Calculated properties

Crystal & Symmetry & System & Method & Remark & Result \\
\hline
Hf0.75Zr0.25Se3 & P21/m & random alloy & r²SCAN+rVV10 & - & mixing energy 0.0 meV/atom; interaction parameter 0.000 eV per shared site; density 6.88 g/cm³; volume above Vegard's law 0.1 % \\
Ga$_{1.75}$Al$_{0.25}$Se$_{3}$ & Cc & statistically disordered mixed crystal & DFT-r2SCAN & - & mixing energy 0.6 meV/atom; interaction parameter 0.015 eV per shared site; density 4.82 g/cm³; volume above Vegard's law -0.2 % \\
LaV$_{0.25}$Cr$_{0.75}$O$_{3}$ & Pnma & statistically disordered mixed crystal & r²SCAN+U & - & mixing energy 1.3 meV/atom; interaction parameter 0.034 eV per shared site; net spin moment 0.00 μB/atom; density 6.67 g/cm³; volume above Vegard's law 0.1 % \\
La$_{0.25}$Y$_{0.75}$NbO$_{4}$ & C2/c & statistically disordered mixed crystal & DFT-r2SCAN & - & mixing energy 8.0 meV/atom; interaction parameter 0.254 eV per shared site; density 5.62 g/cm³; volume above Vegard's law 0.0 % \\
Ti$_{2.5}$Nb$_{2.5}$Te$_{4}$ & I4/m & statistically disordered mixed crystal & DFT-r2SCAN & - & mixing energy -2.7 meV/atom; interaction parameter -0.019 eV per shared site; net spin moment 0.00 μB/atom; density 7.28 g/cm³; volume above Vegard's law -7.1 % \\
PdTe$_{0.25}$Sb$_{0.75}$ & P6$_{3}$/mmc & statistically disordered mixed crystal & DFT-r2SCAN & - & mixing energy 3.4 meV/atom; interaction parameter 0.036 eV per shared site; density 9.10 g/cm³; volume above Vegard's law 0.2 % \\
V$_{0.75}$Fe$_{0.25}$ & Im-3m & statistically disordered mixed crystal & DFT-r2SCAN & - & mixing energy -41.2 meV/atom; interaction parameter -0.220 eV per shared site; net spin moment 0.07 μB/atom; density 6.84 g/cm³; volume above Vegard's law -1.6 % \\
ZnSi0.125Ge0.875N2 & Pna21 & random alloy & DFT-r2SCAN & - & mixing energy 3.0 meV/atom; interaction parameter 0.110 eV per shared site; density 5.94 g/cm³; volume above Vegard's law 0.0 % \\
SnTe$_{0.233}$As$_{0.767}$ & Fm-3m & statistically disordered mixed crystal & r²SCAN+rVV10 & The cell didn't keep the structure that is given, since the atoms of one kind of site moved 0.17 Å together and it was strained by 5%, so its values are those of a distorted form & mixing energy 30.8 meV/atom; interaction parameter 0.345 eV per shared site; density 6.59 g/cm³; volume above Vegard's law 3.3 % \\
Ba$_{0.75}$Sr$_{1.25}$SiO$_{4}$ & Pnma & statistically disordered mixed crystal & DFT-r2SCAN & - & mixing energy 10.2 meV/atom; interaction parameter 0.153 eV per shared site; density 4.88 g/cm³; volume above Vegard's law 1.0 % \\
ZnSnAsP & I-42d & statistically disordered mixed crystal & r²SCAN+rVV10 & - & mixing energy 4.2 meV/atom; interaction parameter 0.033 eV per shared site; density 5.10 g/cm³; volume above Vegard's law -0.1 % \\
Ga1.875Dy0.125O3 & C2/m & random alloy & DFT-r2SCAN & - & mixing energy 31.7 meV/atom; interaction parameter 1.353 eV per shared site; density 6.13 g/cm³; volume above Vegard's law 0.8 % \\